Simulation summary

[RPBE] a Si dangling bond (backed by two O and one Si) near the interface of SiO2 on Si0.75Ge0.25(110) strained to Si, 1.4 Å into the amorphous SiO2 from interface 1, total charge 0, reaction: Si-H + HF → Si-F + H2 (remark: one path at one site in one model; not checked against measurements): energy of the initial state relative to the neutral passivated site alone and HF in the gas = 0.10 eV, energy of the transition state relative to the neutral passivated site alone and HF in the gas = 1.58 eV, reaction energy from separated reactants to separated products = -1.19 eV
[RPBE] a Ga dangling bond (backed by three N) near the interface of Si3N4 on the polar faces of GaN, 0.6 Å into the GaN from interface 1, the Ga face, (0001), of GaN against Si3N4, total charge 0, reaction: Ga-H + HF → Ga-F + H2 (remark: one path at one site in one model; not checked against measurements): energy of the initial state relative to the neutral passivated site alone and HF in the gas = 2.32 eV, energy of the final state relative to the neutral passivated site alone and HF in the gas = 1.48 eV, reaction energy from separated reactants to separated products = -1.04 eV
[HISS] Si dangling bond back-bonded to three O atoms near the interface of SiO₂ on the polar (0001) and (000-1) faces of 4H-SiC, 4.6 Å into the amorphous SiO2 from interface 1, the Si face, (0001), of 4H-SiC against SiO2, total charge 0, reaction: Si-H + HF → Si-F + H2 (remark: one path at one site in one model; not checked against measurements): energy of the initial state relative to the neutral passivated site alone and HF in the gas = -0.20 eV, energy of the transition state relative to the neutral passivated site alone and HF in the gas = 1.61 eV, energy of the final state relative to the neutral passivated site alone and HF in the gas = -1.25 eV, reaction energy from separated reactants to separated products = -1.30 eV
[HISS] Si dangling bond with two Ge back bonds and one O back bond near the interface between a HfO₂/SiO₂ stack and Si₀.₇₅Ge₀.₂₅(001) strained to the Si lattice constant, 0.4 Å into the Si0.75Ge0.25 from interface 4, the lower (001) face of Si0.75Ge0.25 against SiO2, total charge 0, reaction: Si-H + HF → Si-F + H2 (remark: one path at one site in one model; the molecule starts bonded to another atom; an end point may not be fully relaxed; not checked against measurements): energy of the initial state relative to the neutral passivated site alone and HF in the gas = -0.66 eV
[HSE06] N_2O≡Si dangling bond near the Si(001)/Si₄O₅N₂ interface, 1.9 Å into the amorphous Si4O5N2 from interface 1, total charge 0, reaction: Si-H + HF → Si-F + H2 (remark: one path at one site in one model; not checked against measurements): energy of the initial state relative to the neutral passivated site alone and HF in the gas = -0.24 eV, energy of the transition state relative to the neutral passivated site alone and HF in the gas = 1.51 eV, energy of the final state relative to the neutral passivated site alone and HF in the gas = -1.17 eV, reaction energy from separated reactants to separated products = -1.17 eV